- BeZnO₂ [I4̄2d]: mBJ CBM effective mass 0.45 m0
- SnSe (tin(II) selenide), isolated sheet, biaxial strain ε∥ = -0.75%: PW91 calculated band gap Eg 0.74 eV
- millerite (NiS) [R3m], +1% biaxial strain in the (0001) plane: DFT-PBEsol mean density of states in a window of roughly ±0.2 eV centred on EF 0.478 states/eV per atom, strain energy per atom 1.926 meV/atom, average in-plane stress (σxx + σyy)/2 (tensile > 0) 2.468 GPa
- InGaPSb [Pm]: DFT-PBE (remark: doubtful: it includes the strain energy of another functional's geometry) enthalpy of formation -0.17 eV atom⁻¹
- NbWV₂O₈ [Cmm2], +1.2% equibiaxial strain in (100): DFT-PBEsol calculated band gap Eg 0.00 eV
- ordered HfSn₀.₅Si₀.₅O₄ [Imm2]: DFT (r2SCAN) directionally averaged hole effective mass (harmonic mean) 1.914 m0, ΔE relative to the Cmm2 configuration -8.126 meV/atom
- WTi₃Si₄ [Pm]: DFT (r2SCAN) mean density of states in a window of roughly ±0.2 eV centred on EF 0.536 states/eV per atom
- wurtzite GaN [P63mc]: GW (G0W0@LDA) calculated minimum direct band gap 2.936 eV [experiment: band gap 3.4 eV (bulk)]